tetragonal Cs2 Na4 Rb2 S3 Se1 [I4mm]
functional: HSE06 hybrid DFT
calculated band gap: 3.2 eV

MoPt2Cu [P4/mmm]
functional: r2SCAN+SOC
density of states within about 0.4 eV of the Fermi level: 0.559 states/eV per atom

orthorhombic S1 Se1 Si1 [Cmmm], As_Se, 1 in 16
functional: HSE06+D3(BJ)
calculated gap between filled and empty levels: 1.778 eV
net spin moment of the cell: 1 μB
largest spin moment on one atom: 0.412 μB

tetragonal Cu4 Nb5 Si4 [I4/m], Au_Cu, 25% Au
functional: r2SCAN meta-GGA
density of states within about 0.4 eV of the Fermi level: 0.328 states/eV per atom

Ti2NiAl [I4/mmm], (100) surface, 6.2 Å film
functional: optPBE-vdW
density of states within about 0.2 eV of the Fermi level: 1.277 states/eV per atom

cubic Al1 Cu1 Nb1 Ni1 [F4̄3m], V_Ni×, 32-atom cell
functional: DFT (PBEsol)
density of states within about 0.4 eV of the Fermi level: 0.576 states/eV per atom

hexagonal Ta4 V3 [P6/mmm], neutral vanadium-on-tantalum antisite defect (14-fold site), 28-atom cell, V-rich
functional: vdW-DF3-opt2
remark: doubtful: it includes the strain energy of another functional's geometry
defect formation energy: 0.1 eV

Ag1 Cu8 Pt3, (001) slab, about 13 Å thick ({111} on the underlying cubic axes), with Ni for the outermost Cu
functional: HSE06 hybrid DFT
net moment: 0.2 μB per atom

NbCuIn2 [P4/mmm], Ti substituting for Nb, 1 in 8
functional: PET-OMAD-S (machine-learned potential)
substitution energy: -0.6 eV

Mg4PdAl [I422], (100) surface, 13.4 Å film
functional: HSE06 hybrid DFT
density of states within about 0.2 eV of the Fermi level: 0.366 states/eV per atom

trigonal As1 In6 P4 Sb1 [P3m1], V_In× (site 1 of 6), 36-atom cell, from the pure elements
functional: N12
remark: doubtful
defect formation energy: 4.0 eV

monoclinic Fe2 Pd5 Pt2 [C2/m], (010)-oriented surface, 3.8 Å film
functional: HISS
remark: doubtful: the cells may be in different spin or electronic states, so their differences needn't come from the stated change
density of states within about 0.2 eV of the Fermi level: 0.304 states/eV per atom
spin polarisation near the Fermi level: -8.67 %